Crystal & Symmetry & System & Functional & Remark & Result \\
\hline
PbTi3O7 & P21/m & - & r²SCAN & - & specific heat at 300 K 0.464 J/(g K) \\
InSbTe3 & R3m & n-type carriers & r2SCAN + spin-orbit coupling & The undoped crystal's own electrons and holes change the coefficient by 10 μV/K or more up to 10¹⁹ per cm³ at 300 K, up to 10²⁰ at 600 K and up to 10²⁰ at 900 K, and the second set's often at heavier doping and lower temperature too. Those values hang on the overlap, and on giving electrons and holes the same relaxation time. r2SCAN can close a real gap. HSE06 gives these bands a gap of 0.12 eV & Seebeck coefficient at 300 K (doping 1e+18 per cm³) -79 μV/K; Seebeck coefficient at 300 K (doping 1e+19 per cm³) -120 μV/K; Seebeck coefficient at 300 K (doping 1e+20 per cm³) -126 μV/K; Seebeck coefficient at 300 K (doping 1e+21 per cm³) -41 μV/K \\
zinc chloroborate & R3c & - & r²SCAN & signs depend on the cell's orientation & Pockels coefficient (r33) -0.84 pm/V; Pockels coefficient (r22) 0.42 pm/V; Pockels coefficient (r13) 0.05 pm/V; Pockels coefficient (r51) 0.00 pm/V \\
Ba3FeS5 & Pnma & - & r2SCAN+rVV10 & - & highest mode slope 7.3 cm-1/GPa; highest mode Gruneisen parameter 0.82; least Gruneisen parameter of modes from 50 cm-1 0.68; bulk modulus 46 GPa \\
CaLaGaO4 & Pnma & n-type carriers & HSE06 + spin-orbit coupling & - & Seebeck coefficient at 900 K (doping 1e+18 per cm³) -540 μV/K; Seebeck coefficient at 900 K (doping 1e+19 per cm³) -343 μV/K; Seebeck coefficient at 900 K (doping 1e+20 per cm³) -161 μV/K \\
Tl2TeCl6 & Fm-3m & - & r2SCAN+rVV10 & has imaginary modes & most imaginary phonon frequency -34 cm-1; highest phonon frequency 305 cm-1 \\
BaAg2SiS4 & I222 & - & r²SCAN & - & volume 23.2 Å³/atom \\
ordered Sr0.5Ca0.5Se & R-3m & - & r2SCAN+rVV10 & - & vibrational free energy (50 K) 25 meV/atom; vibrational free energy (100 K) 20 meV/atom; vibrational free energy (200 K) -2 meV/atom; vibrational free energy (298 K) -35 meV/atom; vibrational free energy (600 K) -181 meV/atom; vibrational free energy (1000 K) -435 meV/atom \\
wurtzite gallium(III) arsenide & P63mc & - & r²SCAN & signs depend on the cell's orientation & Pockels coefficient (r33) -2.74 pm/V; Pockels coefficient (r51) 0.85 pm/V; Pockels coefficient (r13) 0.84 pm/V \\
AgAlSi3O8 & P-1 & - & r²SCAN & without LO-TO splitting & top optical phonon 1170 cm-1 \\
Sr3W2O9 & R-3c & p-type carriers & r2SCAN + spin-orbit coupling & - & Seebeck coefficient at 900 K (doping 1e+18 per cm³) 758 μV/K; Seebeck coefficient at 900 K (doping 1e+19 per cm³) 560 μV/K; Seebeck coefficient at 900 K (doping 1e+20 per cm³) 362 μV/K; Seebeck coefficient at 900 K (doping 1e+21 per cm³) 168 μV/K \\
MgSb2O4 & P42/mbc & 300 K & r²SCAN & - & frequency below which heat is carried (50%) 41 cm-1; frequency below which heat is carried (90%) 283 cm-1 \\
Zn3InGaO6 & R3m & p-type carriers & r2SCAN + spin-orbit coupling & - & Seebeck coefficient at 900 K (doping 1e+18 per cm³) 739 μV/K; Seebeck coefficient at 900 K (doping 1e+19 per cm³) 542 μV/K; Seebeck coefficient at 900 K (doping 1e+20 per cm³) 344 μV/K; Seebeck coefficient at 900 K (doping 1e+21 per cm³) 155 μV/K \\
SrP & P-62m & - & r2SCAN and r2SCAN+rVV10 & signs depend on the cell's orientation & electrons' part of the Pockels coefficient (r11) 0.41 pm/V \\
Ba6Mg23 & Fm-3m & - & r²SCAN & - & mean on site force constant (Ba) 45 N/m; mean on site force constant (Mg) 41 N/m \\
ordered Sr0.2Ca0.8Se & C2/m & 600 K & r2SCAN+rVV10 & - & frequency below which heat is carried in 100 nm grains (50%) 82 cm-1; frequency below which heat is carried in 100 nm grains (90%) 133 cm-1 \\
HfMn2Al5 & I4/mmm & - & GGA-PBEsol & - & phonon-limited resistivity at 300 K 23.0 μΩ cm \\
SrBi3Fe3TiO12 & R3 & - & r2SCAN+U and HSE06 & - & static permittivity 44.3 \\
NiCoCr4S8 & F-43m & - & r²SCAN & - & mean phonon frequency (Ni) 175 cm-1; mean phonon frequency (Co) 188 cm-1; mean phonon frequency (Cr) 232 cm-1; mean phonon frequency (S) 274 cm-1 \\
LiLa(CN2)2 & P21/m & - & r²SCAN & - & rms displacement at 298 K (C, a) 0.095 Å; rms displacement at 298 K (C, b) 0.096 Å; rms displacement at 298 K (C, c) 0.085 Å; rms displacement at 298 K (N, a) 0.107 Å; rms displacement at 298 K (N, b) 0.115 Å; rms displacement at 298 K (N, c) 0.093 Å \\
Sr6BiFe(BO3)6 & R-3 & - & r2SCAN+U and HSE06 & - & static permittivity 13.1 \\
BaAlSiH & P3m1 & - & r2SCAN + spin-orbit coupling & The undoped crystal's own electrons and holes change the coefficient by 10 μV/K or more up to 10¹⁹ per cm³ at 900 K, and the second set's often at heavier doping and lower temperature too. Those values hang on the gap, and on giving electrons and holes the same relaxation time. r2SCAN usually makes a gap too narrow. HSE06 gives these bands a gap of 1.18 eV & undoped conductivity over relaxation time (a, 600 K) 0.0016 ×10¹⁸ per Ω m s; undoped conductivity over relaxation time (a, 900 K) 0.065 ×10¹⁸ per Ω m s; undoped conductivity over relaxation time (c, 600 K) 0.00055 ×10¹⁸ per Ω m s; undoped conductivity over relaxation time (c, 900 K) 0.025 ×10¹⁸ per Ω m s \\
Ag2CdSiS4 & I-42m & - & r2SCAN + spin-orbit coupling & - & undoped Seebeck coefficient (900 K) -575 μV/K \\
HgZnSeS & R3m & - & r2SCAN+rVV10 & - & energy above hull 84 meV/atom; cohesive energy 2.58 eV/atom; density 6.55 g/cm³; formation energy with spin-orbit coupling -0.536 eV/atom \\